| compound | space group | theory | result | measured |
|---|---|---|---|---|
| Li15Al2N2 | P3m1 | r²SCAN | D_calc 0.88 g/cm^3; energy relative to competing phases 22 meV/atom; E_coh 2.45 eV/atom; Fermi-level density of states 0.38 per eV per atom | - |
| Sb(BO3)(TeO3) | P2_1 | r2SCAN+rVV10 | D_calc 5.07 g/cm^3; energy relative to competing phases 37 meV/atom; E_coh 4.85 eV/atom | - |
| BaSrMg2Zn2P4 | P2_1/m | r2SCAN+rVV10 | D_calc 3.90 g/cm^3; energy relative to competing phases 31 meV/atom; E_coh 3.51 eV/atom | - |
| CdAl2S4 | Imma | r²SCAN | D_calc 2.90 g/cm^3; energy relative to competing phases 41 meV/atom; E_coh 3.99 eV/atom | CdAl2S4 (I-4): density 3.04 g/cm³ (direct experimental density, not x-ray) |
| YSc4O | Cmcm | r2SCAN+rVV10 | D_calc 3.79 g/cm^3; energy relative to competing phases 128 meV/atom; E_coh 4.97 eV/atom; Fermi-level density of states 0.89 per eV per atom | - |
| NbVO3F | Cc | r2SCAN+U | D_calc 4.93 g/cm^3; energy relative to competing phases 10 meV/atom | - |
| In3AsSe | R3m | r²SCAN | D_calc 6.58 g/cm^3; energy relative to competing phases 90 meV/atom; E_coh 2.86 eV/atom; Fermi-level density of states 0.35 per eV per atom | - |
| GeSb2Te | R3m | r²SCAN | D_calc 5.78 g/cm^3; energy relative to competing phases 37 meV/atom; E_coh 2.82 eV/atom | - |
| Li2PdAg2 | R-3m | r²SCAN | D_calc 7.24 g/cm^3; energy relative to competing phases 30 meV/atom; E_coh 2.81 eV/atom; Fermi-level density of states 0.27 per eV per atom | - |
| PrFeO4 | P2_1/c | r2SCANh | D_calc 6.23 g/cm^3; energy relative to competing phases 145 meV/atom | - |
| Zr2Co2SnTe | P-4m2 | r2SCAN+rVV10 | D_calc 8.18 g/cm^3; energy relative to competing phases -28 meV/atom; E_coh 5.32 eV/atom | - |
| Mg3VS4 | P6_3/mmc | r2SCAN+rVV10 | D_calc 3.06 g/cm^3; energy relative to competing phases 43 meV/atom; E_coh 4.40 eV/atom | - |
| Ag4CuI5 | P-1 | r2SCAN+rVV10 | D_calc 6.06 g/cm^3; energy relative to competing phases 15 meV/atom; E_coh 2.65 eV/atom | Ag0.8Cu0.2I (alloy, miersite, F-43m): density 5.64 g/cm³ (natural mineral, pycnometer) |
| CdTa2N4 | Fd-3m | r²SCAN | D_calc 9.84 g/cm^3; energy relative to competing phases 79 meV/atom; E_coh 6.06 eV/atom | - |
| Li2CuO3 | C2/m | r2SCAN+U | D_calc 4.18 g/cm^3; energy relative to competing phases 96 meV/atom; Fermi-level density of states 0.31 per eV per atom | - |
| Y2AgGe3 | P-6m2 | r²SCAN | D_calc 6.50 g/cm^3; energy relative to competing phases 112 meV/atom; E_coh 4.38 eV/atom; Fermi-level density of states 0.38 per eV per atom | - |
| ScTa3O6 | P-62m | r²SCAN | D_calc 9.51 g/cm^3; energy relative to competing phases 58 meV/atom; E_coh 7.40 eV/atom | - |
| Ag4Ni2TeO7 | C2 | r2SCAN+U | D_calc 6.79 g/cm^3; energy relative to competing phases 72 meV/atom; Fermi-level density of states 0.02 per eV per atom | - |
| K2BeSe2 | Ibam | r2SCAN+rVV10 | D_calc 3.11 g/cm^3; energy relative to competing phases -49 meV/atom; E_coh 3.47 eV/atom | - |
| Li5AuB6C6 | R-3m | r²SCAN | D_calc 4.25 g/cm^3; E_coh 5.55 eV/atom; Fermi-level density of states 0.014 per eV per atom | - |
| K5Sr2O2 | P4/mmm | BEEF-vdW | D_calc 1.48 g/cm^3; Fermi-level density of states 0.46 per eV per atom | - |
| FeGa | P4/mmm | r²SCAN | D_calc 8.10 g/cm^3; energy relative to competing phases 17 meV/atom; E_coh 3.85 eV/atom; Fermi-level density of states 0.21 per eV per atom | - |
| BaCa2Bi3 | P-62m | rev-vdW-DF2 | D_calc 6.19 g/cm^3; energy relative to competing phases 62 meV/atom; Fermi-level density of states 0.33 per eV per atom | - |
| CuMgCdInTe4 | I-4 | r2SCAN+rVV10 | D_calc 5.38 g/cm^3; energy relative to competing phases 14 meV/atom; E_coh 3.03 eV/atom | - |
| Cs3MnBr5 | I4/mcm | r2SCAN+U+rVV10 | D_calc 4.10 g/cm^3; energy relative to competing phases 13 meV/atom | density 3.95 g/cm³ (Cs3CoCl5 type, X-ray density, X-ray powder diffraction) |
| AgGa2AsS2 | P-4m2 | r²SCAN | D_calc 4.86 g/cm^3; energy relative to competing phases 39 meV/atom; E_coh 3.42 eV/atom | - |
| LuTe3 | Cmcm | r2SCAN+rVV10 | D_calc 7.96 g/cm^3; energy relative to competing phases 30 meV/atom; E_coh 3.96 eV/atom; Fermi-level density of states 0.20 per eV per atom | - |
| HgGa2S2 | R-3m | r2SCAN+rVV10 | D_calc 5.84 g/cm^3; energy relative to competing phases 74 meV/atom; E_coh 3.14 eV/atom | - |
| SmY2Ta3O12 | C2/c | r²SCAN | D_calc 7.87 g/cm^3; energy relative to competing phases 6 meV/atom | - |
| Sr7Y2O10 | R-3m | r2SCAN+rVV10 | D_calc 5.18 g/cm^3; energy relative to competing phases 17 meV/atom; E_coh 5.94 eV/atom | - |
| CoFeO2(OH)2 | C2/m | r2SCAN+rVV10 | D_calc 4.54 g/cm^3; energy relative to competing phases 63 meV/atom; E_coh 4.57 eV/atom | - |
| Rb6ZnTl6Sn6 | R-3 | r²SCAN | D_calc 5.83 g/cm^3; energy relative to competing phases 41 meV/atom; E_coh 2.20 eV/atom | - |